Calculated properties

PBE0-D3(BJ) on r2SCAN+rVV10 geometries gives the reaction Si-H + HBr → Si-Br + H2 of one molecule with one Si-H bond in amorphous Si44N62H26 (a model of SiN:H at 20 at.% H concentration) (at one 1.48 Å bond picked for a low transition state, with the attacked Si bonded to H at 1.48, N at 1.74, N at 1.75 and N at 1.78 Å, and the leaving H to 1 Si) (remark: not checked against measurements; the glass is a bond-switching model) a pre-reactive complex energy relative to the separated reactants (free molecule and empty glass) of -0.79 eV.
PBE0-D3(BJ) on r2SCAN+rVV10 geometries predicts that the reaction Si-C + HCl → Si-Cl + H-C of one molecule with one Si-C bond in hydrogenated amorphous silicon carbonitride (a-SiCN:H, 39 at.% H, Si36N22C28H54 cell) (at one 1.85 Å bond picked as typical, with the attacked Si bonded to 1 H, 1 N and 2 C, and the leaving C to 1 H and 3 Si at angles of 106°, 110° and 116° to the bond) (remark: not checked against measurements; the glass is a bond-switching model) has a pre-reactive complex energy relative to the separated reactants (free molecule and empty glass) of -0.24 eV.